| formula | case | theory | remark | sum of the two in-plane components of the infrared intensity per cell [km/mol] |
|---|---|---|---|---|
| aminated monoclinic HfO2(001), with 3.8 bridging NH2 and 3.8 bridging OH per nm² | band of the bend of OH bonded to two Hf (the lower in wavenumber of 2 such; 4 modes per cell), 1.1 nm² per periodic cell | PBEsol | not checked against measurements; rough, from few k-points | 320 |